- surface-chlorinated (1̄11)-oriented monoclinic HfO₂ carrying 2.3 terminally bound and 6.9 bridge-bonded Cl per nm², tetrakis(tert-butoxo)hafnium adsorbed, 1.31 nm² cell, gas at 10 Pa: transition-state theory on ωB97M-V//r2SCAN+rVV10 (remark: not checked against measurements; includes the strain of a crowded layer) log10(equilibrium coverage) of the molecularly adsorbed species at 250 °C, as a fraction of sites and with reactions neglected -5.1
- a-SiO₂ with a surface OH coverage of 4.1 per nm², RuO4 adsorbed on a full inhibitor layer of (dimethylamino)dimethyl(octyl)silane (bound by SiMe2(nOct)(NMe2) + H* → SiC10H23* + C2H7N; 2.8 per nm²), less one molecule per cell,, 1.45 nm² cell, gas at 10 Pa: transition-state theory on optB88-vdW//r2SCAN+rVV10 (remark: not checked against measurements; a better pose may have been missed; one patch of a glass that a learned potential made; the reference layer relaxed to a lower form; the slab has a lower form; with estimated vibrations) log10(equilibrium coverage) of the molecularly adsorbed species at 250 °C, as a fraction of sites and with reactions neglected -6.8
- Cu (111), bare, reaction C4H11O3Si* → C4H9* + H2O3Si* at a full inhibitor layer of butyltrihydroxysilane (bound by Si(nBu)(OH)3 → SiC4H11O3* + ½ H2; 5.4 per nm²), 1.48 nm² cell: r2SCAN+rVV10 (remark: the reference surface relaxed to a lower form) partial charge of the reacting Cu atom at the transition state from Bader analysis 0.06 e, partial charge of the reacting Si atom at the transition state from Bader analysis 2.98 e, partial charge of the reacting C atom at the transition state from Bader analysis -0.15 e
- bare W(110), tris(dimethylamino)silane adsorbed on a full inhibitor layer of butanethiol (bound by BuSH → C4H9S* + ½ H2; 6.1 per nm²), 1.48 nm² cell: r2SCAN+rVV10 minimum interatomic distance between Si of the adsorbed molecule and H of the inhibitor layer 3.07 Å, elevation of the precursor's Si above the highest non-hydrogen atom of the undisturbed layer 2.8 Å, q_Bader of the adsorbed molecule 0.01 e
- bare TiN(100), inhibitor layer of iodoethane (bound by EtI → C2H5* + I*), 1.78 nm² cell: r2SCAN+rVV10 (remark: this method missed its lab check on layers' densities and losses; its electronic state is in doubt) ΔE_rxn per added molecule, 0 → 0.6 nm⁻² -2.29 eV
- bare Ru(0001), bis(cyclopentadienyl)dimethylhafnium adsorbed on a full inhibitor layer of acetic acid (bound by AcOH → C2H3O2* + ½ H2; 7.6 per nm²), less one molecule per cell,, 1.57 nm² cell, gas at 10 Pa: transition-state theory on r2SCAN+rVV10 (remark: not checked against measurements; with estimated vibrations) log10(equilibrium coverage) of the molecularly adsorbed species at 250 °C, as a fraction of sites and with reactions neglected -10.0
- Mo (110), bare, reaction MoF6 → MoF5* + F* at a full inhibitor layer of butanal (bound by butanal → C4H7O* + ½ H2; 5.9 per nm²), less one molecule per cell,, 1.54 nm² cell: optB88-vdW//r2SCAN+rVV10 (remark: not checked against measurements; other bonds change too; the inhibitors move aside, over an unknown barrier) reaction energy from the separated reactants to the adsorbed products -1.97 eV
- clean NiAl(110) surface, reaction Hf(NMe2)4 → C8H23HfN4* + H* (by C-H scission; Hf(NMe2)4 = tetrakis(dimethylamido)hafnium) at a full inhibitor layer of butanethiol (bound by BuSH → C4H9S* + ½ H2; 6.5 per nm²), less one molecule per cell,, 0.92 nm² cell, gas at 10 Pa: transition-state theory on rev-vdW-DF2//r2SCAN+rVV10 (remark: not checked against measurements; a lower path may exist; a surface atom is drawn up, over an unknown barrier; from a constrained structure, not a true saddle; the final products' energy is unknown; the reference layer relaxed to a lower form; with estimated vibrations) log10 of the site-normalised net rate (s⁻¹) at 150 °C, parallel reactions not considered -53.1, log10 of the site-normalised net rate (s⁻¹) at 250 °C, parallel reactions not considered -44.2, log10 of the site-normalised net rate (s⁻¹) at 350 °C, parallel reactions not considered -38.2
- a-Si₃N₄ with 4.3 NH₂/nm² and 4.3 NH/nm², reaction N-H* + HfCl4 → N-HfCl3* + HCl at a full inhibitor layer of phenol (bound by phenol → C6H5O* + H*; 1.7 per nm²), less one molecule per cell,, 1.16 nm² cell, gas at 10 Pa: transition-state theory on rev-vdW-DF2//r2SCAN+rVV10 (remark: not checked against measurements; its edge-sharing tetrahedra may be unusually reactive; one patch of a glass that a learned potential made; the slab has a lower form; with estimated vibrations) log10 of the site-normalised net rate (s⁻¹) at 150 °C, parallel reactions not considered 3.5, log10 of the site-normalised net rate (s⁻¹) at 250 °C, parallel reactions not considered 4.1, log10 of the site-normalised net rate (s⁻¹) at 350 °C, parallel reactions not considered 4.1